## Al substituting for Ru at the Σ9 (221)[1-10] symmetric tilt grain boundary in CsCl-type RuAl, 1.25 solute atoms per nm²
LAK + Landauer transport results
remark: the same calculation in r2SCAN missed its lab check on pure metals' clean boundaries; may not be converged
specific resistance added to the clean boundary's: 0.276 fΩ m²
specific resistance: 1.18 fΩ m²
mean electron reflection probability: 61.8 %
Landauer conductance per area: 0.5253 ×10¹⁵ S/m²